Q: What does r2SCAN+U give for a random substitutional alloy of (Ti0.25Al0.75)2O3 (No. 2)?
A: The mean sizes of spin moments in atomic spheres (Ti) is 0.65 μB.

Q: What does r2SCAN+U give for a random alloy of Sr2V0.75Ti0.25O4 (I4/mmm)?
A: The mean sizes of spin moments in atomic spheres (V) is 0.77 μB.

Q: What does r2SCAN+U give for a random substitutional alloy of Ni1.5Co1.5V2O8 (No. 64)?
A: The mean sizes of spin moments in atomic spheres (Co) is 2.58 μB, the mean sizes of spin moments in atomic spheres (Ni) is 1.68 μB and the mean sizes of spin moments in atomic spheres (V) is 0.07 μB.

Q: What does r2SCAN+U give for a random substitutional alloy of Zn0.5Fe0.5V2O4 (No. 88)?
A: The mean sizes of spin moments in atomic spheres (Fe) is 3.33 μB and the mean sizes of spin moments in atomic spheres (V) is 1.50 μB.

Task: estimate the r2SCAN+U result for a random substitutional alloy of Ni0.75Mn0.25WO4 (No. 13).
Answer: mean sizes of spin moments in atomic spheres (Mn) 4.12 μB and mean sizes of spin moments in atomic spheres (Ni) 1.71 μB

Task: estimate the r²SCAN result for a random substitutional alloy of Sc0.75Mn0.25S (No. 225).
Answer: mean sizes of spin moments in atomic spheres (Mn) 4.18 μB

Task: estimate the r²SCAN result for a random substitutional alloy of Mn0.733Sc0.267Ni (No. 221).
Answer: mean sizes of spin moments in atomic spheres (Mn) 3.78 μB, mean sizes of spin moments in atomic spheres (Sc) 0.12 μB and mean sizes of spin moments in atomic spheres (Ni) 0.80 μB

Q: What does r²SCAN give for a random substitutional alloy of MnCo0.5Ni0.5Si (No. 62)?
A: The mean sizes of spin moments in atomic spheres (Mn) is 3.22 μB, the mean sizes of spin moments in atomic spheres (Co) is 0.75 μB, the mean sizes of spin moments in atomic spheres (Ni) is 0.15 μB and the mean sizes of spin moments in atomic spheres (Si) is 0.11 μB.

Q: What does r2SCAN+U give for a random alloy of Sr2V0.375Sn0.625O4 (I4/mmm)?
A: The mean sizes of spin moments in atomic spheres (V) is 0.79 μB.

Q: What does r2SCAN+U give for a random substitutional alloy of Ni0.25Mg0.75Ta2O6 (No. 136)?
A: The mean sizes of spin moments in atomic spheres (Ni) is 1.71 μB.

Task: estimate the r²SCAN result for a random substitutional alloy of Ba0.938Ru0.062O (No. 225).
Answer: mean sizes of spin moments in atomic spheres (Ru) 1.11 μB

Task: estimate the r²SCAN result for a random substitutional alloy of Mn0.5Fe0.5CoP (No. 62).
Answer: mean sizes of spin moments in atomic spheres (Mn) 3.13 μB, mean sizes of spin moments in atomic spheres (Fe) 2.30 μB, mean sizes of spin moments in atomic spheres (Co) 0.11 μB and mean sizes of spin moments in atomic spheres (P) 0.05 μB